DFT results

When Zr2BiNaO6 (C2/m, No. 12) is calculated with ωB97X, the theoretical energy band gap is 8.7 eV.

When Ni6PtCoSi8 (Pm, No. 6) (-1% biaxial strain parallel to (001)) is calculated with DFT (LDA), the density of states N(E) averaged over approximately E_F ± 0.4 eV is 0.278 states/eV per atom.